We ran revPBE on a Hf-on-Zr substitution in ZrWC2 [P-6m2] (25% Hf) and found that its density of states within about 0.4 eV of the Fermi level is 0.569 states/eV per atom.
When a Cd-on-Al substitution in Co2NiAl [I4/mmm] (20% Cd) is calculated with DFT (PBE), the density of states within about 0.4 eV of the Fermi level is 1.137 states/eV per atom, the spin polarisation near the Fermi level is -67.25 %, the net spin moment of the cell is 16.44 μB and the largest spin moment on one atom is 1.505 μB.
When Ta2WCN2 [Pm] is calculated with DFT (PBE), the density of states within about 0.4 eV of the Fermi level is 0.100 states/eV per atom.
We ran PBE+D3(BJ) on a neutral Li interstitial in SnPtSSe3 [P3m1] (24-atom cell) and found that its density of states within about 0.4 eV of the Fermi level is 0.220 states/eV per atom.